{"compound": "Si-I", "system": "Au_Si-Ge_Si complex, charge +1, spin 1, about Cs symmetry, nucleus: Si with 3 Si at 2.34 to 2.36 Å and 1 Au at 2.43 Å, 2.43 Å from the atom with the most spin", "method": "r2SCAN on HSE06 geometries", "remark": "the ground state is unsure; the isotropic part lacks core polarization", "A_iso(²⁹Si) [MHz]": -46.4, "²⁹Si anisotropic HFCC A_aniso (A∥ = A_iso + 2A_aniso) [MHz]": -15.4}